First-principles data

r²SCAN ΔSCF on r²SCAN+rVV10 geometries run on hydroxylated α-cristobalite SiO2(101) (single silanols, 4.9 OH/nm²), C atom (in C2H5Cl3Ta; bonded to 3 H and C) of the adsorbed product of the step O-TaCl4* + BEt3 → O-TaEtCl3* + BEt2Cl (earlier: TaCl5 binds at O-H and loses Cl as HCl), coverage 0.61 per nm² (remark: its lab check passed, but had no case like this; the product may have lower forms) finished: BE(C 1s) relative to E_vac of the surface prior to adsorption (single-line experimental calibration) = 290.36 eV